First-principles data

With DFT-r2SCAN, we obtain for Ba2RhH6 [Fm-3m] a calculated density of 4.90 g/cm^3, a formation energy ΔEcp relative to the most competing phases of -27 meV/atom, a cohesive energy (E_coh) of 3.26 eV/atom and a density of states at the Fermi energy of 0.16 per eV per atom.
In experiments on Na2O2 (hexagonal, P-62m), the density is 2.55 g/cm³. With DFT-r2SCAN, we obtain for Na2O2 [P63/mmc] a calculated density of 2.65 g/cm^3 and a cohesive energy (E_coh) of 3.14 eV/atom.
Calculations on LaNi₂Sb₂ [I4/mmm] with DFT-r2SCAN yield a calculated density of 8.04 g/cm^3, a formation energy ΔEcp relative to the most competing phases of 44 meV/atom, a cohesive energy (E_coh) of 4.34 eV/atom and a density of states at the Fermi energy of 0.40 per eV per atom.
With r2SCAN+rVV10, we obtain for YZnSbTe [R3m] a calculated density of 5.47 g/cm^3, a formation energy ΔEcp relative to the most competing phases of 277 meV/atom and a cohesive energy (E_coh) of 3.54 eV/atom.